Simulation summary

Compound  System  Method  Remark  Result
a-Si₄O₅N₂  reaction Si-O + H2 → Si-H + H-O of one molecule with one Si-O bond, attack on Si bonded to 3 N and 1 O, at one 1.69 Å bond chosen for a low-energy TS, the leaving O linking 2 Si at 94°  r²SCAN+rVV10  a learned potential made the glass; other bonds change too  zero-point energy correction to the transition-state energy relative to the free gas and the empty glass 0.15 eV
α-cristobalite SiO₂(101) surface with a single-silanol density of 4.9 nm⁻²  reaction O-SnMe(NMe2)2* + O3 → O-Sn(NMe2)2(OOOMe)* (oxidant's insertion; following O-H* + SnMe(NMe2)3 → O-SnMe(NMe2)2* + HNMe2; the grafted Sn is bonded to one O of the surface), A = 1.63 nm² per surface cell  r²SCAN+rVV10  a structure isn't fully relaxed; its electronic state is in doubt  difference in zero-point energy between the transition state and the separated reactants -0.01 eV
amorphous GeSe2  reaction Se-Se + HCl → Se-Cl + H-Se of one molecule with one Se-Se bond, at one 2.44 Å bond picked as typical, with the attacked Se bonded to 1 Ge and 1 Se, and the leaving Se to 1 Ge and 1 Se at an angle of 93° to the bond  r²SCAN+rVV10  a learned potential made the glass; other bonds change too; the gap nearly closes, so one determinant may be unreliable  zero-point energy correction to the transition-state energy relative to the free gas and the empty glass -0.04 eV